According to PBE linear response, mean field, AlCo3 [No. 225] (transition: Curie) has a MFA Curie temperature from linear-response J_ij of 1323 K.